First-principles data

- Co1 F6 W1 (R$\bar{3}$, no. 148): CHGNet 0.3.0 (machine-learned potential) bulk elastic modulus 31 GPa
- LiAl2 (Fm-3m): PET-OMat-S (machine-learned potential) bulk elastic modulus 48 GPa
- SrZnBiH (P3m1): DFT (PBEsol) bulk elastic modulus 43 GPa
- As1 P2 Se1 Y4 (P2/m, no. 10): DFT (r2SCAN) bulk elastic modulus 87 GPa
- Cu1 Sn2 (Fm$\bar{3}$m, no. 225), at the lattice parameters of IrSn$_{2}$: HSE12s bulk elastic modulus 88 GPa
- RbAgC2 (P42/mmc), on the lattice of CsAgC2: DFT (r2SCAN) bulk elastic modulus 20 GPa
- Ag1 H1 Ra1 S1 (P4/nmm, no. 129): DFT (PBEsol) bulk elastic modulus 49 GPa
- AlTiPt6 (P4/mmm): PET-MAD-S 1.6 (machine-learned potential) bulk elastic modulus 197 GPa
- C1 N1 Ti1 Zr1 (P4mm, no. 99): PET-OMat-S (machine-learned potential) bulk elastic modulus 233 GPa
- Al2 Cr1 Ge2 Nb3 (P3m1, no. 156): DFT (PBEsol) (remark: not the ground state) bulk elastic modulus 150 GPa
- Cs2 Ge1 Mg1 S4 (I$\bar{4}$2m, no. 121): PET-MAD-S 1.6 (machine-learned potential) bulk elastic modulus 26 GPa
- Mo1 N4 Na2 Si1 (I$\bar{4}$, no. 82): PET-OMat-S (machine-learned potential) bulk elastic modulus 81 GPa